DFT results

With MACE-MPA-0 (machine-learned potential), we obtain for SrCaTi2O6 in R3 a formation energy of -3.24 eV/atom.